We ran MS-B86bl on Au substituting for Pt (AuPt) in rhombohedral BaCaPtAl (#160) (25% Au substitution) and found that its mean density of states in a window of roughly ±0.4 eV centred on E_F is 0.892 states/eV per atom. We ran PBEsol on a (001)-oriented surface of orthorhombic Mg5Au6Ga (#71) (d_slab = 13.9 Å) and found that its mean density of states in a window of roughly ±0.2 eV centred on E_F is 0.299 states/eV per atom. When monoclinic Cu4ZnCdGe2S2Se6 (#8) is calculated with HSE06, the cell volume per atom is 21.9 Å³ per atom. When Pb substituting for Pd in PdCu3N (Pm-3m) (1 in 8) is calculated with PBEsol, the mean density of states in a window of roughly ±0.4 eV centred on E_F is 0.201 states/eV per atom. We ran DD-r2SCANH on a neutral Ga antisite on the Se site (GaSe) (site 3 of 3) in orthorhombic In3GaTeSe3 (#31) (periodic cell with 32 atoms) and found that its calculated energy gap between occupied and unoccupied states is 0.000 eV and its largest on-site spin moment is 0.208 Bohr magnetons. We ran MACE-MPA-0 (machine-learned potential) on a neutral Te-on-Ge antisite (site 5 of 6) in SnGe6STe6 (Cm) (42-atom cell, from the pure elements) and found that its formation energy E_f is 0.62 eV. When a neutral Si vacancy in V6AuSi (Pm-3) (32-atom cell, from the pure elements) is calculated with PBEsol, the formation energy E_f is 4.57 eV. We ran PBEsol on a (100)-oriented surface of monoclinic Ba2ThAg2Se5 (#12) (d_slab = 12.7 Å) and found that its ionization energy is 4.54 eV. When In substituting for Cu (InCu) (site 1 of 2) in orthorhombic Cu2ZnSnO4 (#25) (on 1 of 8 sublattice sites) is calculated with TASK (remark: doubtful: the cells may differ in a second way, such as a distortion that only some of them made, so their differences needn't come from the stated change), the mean density of states in a window of roughly ±0.4 eV centred on E_F is 0.167 states/eV per atom. When the (10-11) surface of ScCo6Ge4Si2 (P6/mmm) (11.2 Å film) is calculated with HSE06, the work function is 4.98 eV. We ran r²SCAN on a neutral vacant Ti site (VTi) (site 1 of 2) in orthorhombic Zr2Ti3N5 (#71) (periodic cell with 50 atoms) and found that its average outward relaxation of the first-neighbor shell around the defect is 0.138 Å and its largest host-atom relaxation distance is 0.155 Å. When trigonal KNa7O4 (#156) is calculated with B3PW91, the cell volume per atom is 21.3 Å³ per atom. We ran PBEsol on monoclinic TiAl5 (#12) and found that its mean density of states in a window of roughly ±0.2 eV centred on E_F is 0.697 states/eV per atom. When a (101)-oriented surface of tetragonal Ta3WRu2 (#123) (d_slab = 6.0 Å) is calculated with r²SCAN, the surface energy γ is 3.32 J m-2. When a (101)-oriented slab of TaRu5Si4 (ca. 9 Å thick, in the ordered crystal's own setting, outermost Ru sites occupied by Mo) is calculated with PBEsol, the work function is 4.63 eV. We ran PBEsol on a (110)-oriented surface of tetragonal MnCo3Al4 (#123) (d_slab = 8.0 Å) and found that its mean density of states in a window of roughly ±0.2 eV centred on E_F is 0.672 states/eV per atom, its spin polarisation of the electronic states near the Fermi level is -11.26 % and its largest on-site spin moment is 2.814 Bohr magnetons. When a (010)-oriented surface of orthorhombic YSc2PtGa3Ge2 (#38) (d_slab = 5.9 Å) is calculated with HSE06, the mean density of states in a window of roughly ±0.2 eV centred on E_F is 0.266 states/eV per atom. When a (100)-oriented surface of tetragonal Hf3Al2 (#136) (d_slab = 15.0 Å) is calculated with LDA, the work function is 3.99 eV. We ran HSE06 on a neutral vacant Se site (VSe) (site 2 of 2) in a sheet of Hf2S3Se (periodic cell with 36 atoms) and found that its ionization energy is 4.73 eV. When a (110)-oriented surface of tetragonal AuAg5 (#123) (d_slab = 8.2 Å) is calculated with r²SCAN (remark: doubtful), the mean density of states in a window of roughly ±0.2 eV centred on E_F is 0.306 states/eV per atom. When cubic SrPb3O4 (#221) is calculated with WC, the cell volume per atom is 17.4 Å³ per atom. We ran r²SCAN on a (001)-oriented surface of orthorhombic Ir2Si (#62) (d_slab = 7.6 Å) and found that its surface energy γ is 2.14 J m-2. When a neutral Se-on-Pb antisite (site 2 of 5) in Mg3Pb5S7Se (Cm) (48-atom cell) is calculated with HSE06, the calculated largest energy gap near the Fermi level is 0.832 eV and the calculated energy gap between occupied and unoccupied states is 0.832 eV. We ran HSE12s on YTiVIr2 (F222) and found that its cell volume per atom is 18.3 Å³ per atom. When a neutral Ti antisite on the Pt site (TiPt) (site 1 of 2) in monoclinic HfTiPt2Se8 (#5) (periodic cell with 36 atoms) is calculated with r2SCAN+D3(BJ), the calculated largest energy gap near the Fermi level is 0.676 eV and the calculated energy gap between occupied and unoccupied states is 0.676 eV. We ran HSE06 on a sheet of In2SiS2Se (P-1) (1 layer) and found that its electron affinity (EA) is 2.69 eV. We ran r²SCAN on Br substituting for Se (BrSe) (site 1 of 5) in triclinic Hf3ZrS3Se5 (#1) (on 1 of 10 sublattice sites) and found that its calculated largest energy gap near the Fermi level is 0.733 eV and its calculated energy gap between occupied and unoccupied states is 0.000 eV. When monoclinic K2NaH3Cl6 (#12) is calculated with PBEsol (remark: doubtful), the m_h* (harmonic average over directions) is 1.718 m0. When the (010) surface of MnCo3Ga2 (Cmmm) (5.9 Å film) is calculated with HSE06 (remark: doubtful: it includes the strain energy of another functional's geometry), the surface energy γ is 1.02 J m-2. When Ga substituting for Al in Ag3Al (C2/m) (1 in 8) is calculated with SevenNet-l3i5 (machine-learned potential), the substitution energy E_sub is 0.15 eV. We ran PBEsol on a neutral Cr vacancy (site 2 of 2) in RbCrI3 (P-1) (30-atom cell, from the pure elements) and found that its formation energy E_f is -1.00 eV. When Hf substituting for Nb (HfNb) in cubic Nb6RhAu (#200) (on 1 of 24 sublattice sites) is calculated with PBEsol, the substitution energy E_sub is -0.29 eV.